Calculated properties

r2SCAN gives BaSr3H4I4 (P4mm) a magnetization M of 0.00 Bohr magnetons per atom. r2SCAN gives KAlF4 (Pnma, #62) a magnetization M of 0.00 Bohr magnetons per atom. r2SCAN gives ScOs2Sb (Fm-3m, #225) a magnetization M of 0.00 Bohr magnetons per atom. r²SCAN+rVV10 predicts that CsCuIn2S4 (I-4m2, #119) has a magnetization M of 0.00 Bohr magnetons per atom. r²SCAN+rVV10 gives CsIF6 (R-3, #148) a magnetization M of 0.00 Bohr magnetons per atom. r2SCAN gives CaMgPd2 (Fm-3m, #225) a magnetization M of 0.00 Bohr magnetons per atom. r²SCAN+rVV10 gives HfOBr (P4/nmm, #129) a magnetization M of 0.00 Bohr magnetons per atom. r²SCAN+rVV10 gives Na2CuP (Cmcm, #63) a magnetization M of 0.00 Bohr magnetons per atom. r2SCAN predicts that BaLaO(BO3) (P-6m2, #187) has a magnetization M of 0.00 Bohr magnetons per atom. PBEsol gives TiNi3P2 (Pmn2_1, #31) a magnetization M of 0.00 Bohr magnetons per atom. r2SCAN gives β-HfMo2O8 (C2/c, #15) a magnetization M of 0.00 Bohr magnetons per atom. r2SCAN predicts that antiperovskite Ce3AlN (Pm-3m) (remark: the magnetic order is undecided) has a magnetization M of 0.54 Bohr magnetons per atom.